| Compound | Space group | System | observed | Theory | Remark | Result |
|---|---|---|---|---|---|---|
| amorphous InGaZnO4 cooled from the melt at 270 K/ps | - | Zn atom (neighbours O at 1.93, 2.03 and 2.06 Å; H at 1.72 Å; nearest metal Ga at 2.78 Å; 1.72 Å from the defect) at an O vacancy holding one H (charge -1; as H on metal; the missing O was bonded to 2 In and 2 Zn; nearest metals Zn at 1.9 Å, In at 2.0 Å, In at 2.5 Å, Zn at 2.8 Å and In at 3.5 Å) | - | r2SCAN ΔSCF | not checked against measurements; a learned potential made the glass; metals trap two of the electrons, and in HSE06 such forms are almost never as stable as charge +1; includes a lasting rearrangement of the glass; without the cell's charged background, about 0.2 eV higher per unit of positive charge | core-electron binding energy shift ΔCEBE of Zn 2p from the Zn mean in the defect-free film 0.67 eV |
| alpha-quartz SiO2 | - | F–C defect pair (F_O–C_Si), charge +1, C1 symmetry, local vibrational mode: the highest of 4 | - | HSE06 at r2SCAN's lattice | its lab check passed, but had no case like this | harmonic frequency ω 1576 cm-1 |
| In-Ga-O in the amorphous phase (In:Ga at. ratio 3:1) | - | O atom (bonded to 3 In and 1 Ga at 1.92 to 2.39 Å), quenched sample no. 1, free of defects | - | r2SCAN with semicore states | such values missed their lab check; a learned potential made the glass | ¹⁷O quadrupolar coupling constant C_Q 4.28 MHz |
| Si2H6 adsorbed on Ni/Si-terminated NiSi(010) (axes b < a < c) | - | - | - | detailed balance with unit sticking on optB88-vdW//rev-vdW-DF2 | the same calculation in rev-vdW-DF2 missed its lab check on binding energies | log10 k_des(200 °C) in s⁻¹ 7.5; log10 k_des(300 °C) in s⁻¹ 9.0; log10 k_des(400 °C) in s⁻¹ 10.1 |
| Ir | Fm-3m | - | Ir (fcc, Fm-3m): cohesive energy = 6.93 eV per atom (0 K) | RPBE | - | cohesive energy per atom 6.53 eV per atom |
| bare TiN(100) slab | - | MoO2Br2 adsorbed on a full inhibitor layer of butanethiol (bound by BuSH → C4H9S* + ½ H2; 5.6 per nm²), less one molecule per cell,, A = 1.78 nm² per cell | - | r2SCAN+rVV10 | not checked against measurements; it binds more strongly between the inhibitors; its electronic state is in doubt; the reference layer relaxed to a lower form | molecular E_ads, negative for exothermic adsorption -0.48 eV |
| gaseous B(OEt) | - | name: ethoxoboron | - | CCSD(T)//ωB97X-D3(BJ) | not checked against measurements | vertical ionization potential 9.13 eV; adiabatic ionization energy 8.83 eV; EA (adiabatic, anion made up of loosely associated fragments) 0.84 eV; anion VDE (anion is a weakly bound complex of fragments) 2.72 eV |
| third intermediate in the aqueous cleavage of the Si-N bond of SiF2-NH in the ring SiF2NH(SiH2NH)2 (a cluster model of silicon nitride) by HF | - | 3 further explicit waters, etchant at 1 mol/L, associative path; at this point: adduct | - | B3LYP-D4/C-PCM | - | length of the Si–N bond to the leaving group 1.965 Å; Si–O distance to the incoming group 1.897 Å; bond angle between the newly attached and departing groups 173 ° |